Q: What does DFT-PBEsol give for Hf₃GeSn₂ [No. 156]?
A: The density of states N(E) averaged over approximately EF ± 0.2 eV is 0.740 states/eV per atom.